Simulation summary

orthorhombic manganese phosphide(001) surface, 5.9 Å film by DFT (PBE) -> work function 5.0 eV
rhombohedral Co3NiPd4 (R-3m, rhombohedral) by DFT (PBEsol) -> volume 13 Å³/atom